DFT results

According to hybrid DFT (HSE06), Zn2GeSe4 in I-4, #82 has a net spin moment of 0.0 μB per atom.
According to r2SCAN+U+rVV10, VSn3O5 in P1, #1 (remark: the magnetic order is undecided) has a net spin moment of 0.0 μB per atom.
According to optB86b-vdW, AlInZn2S5 in P3m1, #156 has a net spin moment of 0.0 μB per atom.
According to DFT (r2SCAN), CaSeO4 in C2/c, #15 has a net spin moment of 0.0 μB per atom.
According to DFT (r2SCAN), Sr2RuNbO6 in P63/mmc has a net spin moment of 0.0 μB per atom.
At the r2SCAN+rVV10 level, CrAlPtSe4 in P-3m1, #164 (remark: the magnetic order is undecided) shows a net spin moment of 0.4 μB per atom.
At the r2SCAN+rVV10 level, Mn6As2Te3 in Cmme, #67 shows a net spin moment of 0.0 μB per atom.
According to DFT (r2SCAN), YAlCO in P63mc has a net spin moment of 0.0 μB per atom.
According to DFT (r2SCAN), FeSrAsO in I-4m2, #119 has a net spin moment of 0.0 μB per atom.
At the r2SCAN+rVV10 level, Ru2SO6 in P2_12_12_1, #19 shows a net spin moment of 0.0 μB per atom.
According to HSE06+D3, Cd9Sb4As2 in C2/m has a net spin moment of 0.0 μB per atom.
According to r2SCAN+rVV10, CuMgHgAlSe4 in I-4 has a net spin moment of 0.0 μB per atom.